crystal, symmetry, system, theory, remark, result
Cr3Si-type Nb3Rh, -, biaxially strained by -0.75% in the (001) plane, HSE, without LO-TO splitting, highest optical phonon frequency at Γ 333 1/cm
Hf2TiNbGe2, #115, -, WC, -, computed E_gap 0.00 eV
CaAuAl, P-62m, -, GGA-PBEsol, -, frequency of the lowest Γ-point optical mode (negative values denote imaginary frequencies) 64.18 1/cm; ab-plane electron-phonon resistivity at 300 K 19.88 μΩ cm; c-axis ρe-ph at 300 K 19.06 μΩ cm; electron-phonon coupling parameter 0.344; mean free path of electrons at 300 K 8.418 nm
VF2Cl2, #13, -, HISS, -, maximum atom-resolved spin moment 0.847 μ_B
MgNi2Cu3, #191, -, AM05, -, ΔEf 0.01 eV per atom
CaRhNiPb2, #119, -, GGA-PBEsol, -, frequency of the lowest Γ-point optical mode (negative values denote imaginary frequencies) 41.07 1/cm
Y4Zr4Pb3Sb, #107, -, GGA-PBEsol, -, atomic volume 25.6 Å^3/atom
In2GaAlSe4, #5, -, DD-RSH-CAM+SOC, -, computed smallest valence-to-conduction band gap at the same k-point 2.297 eV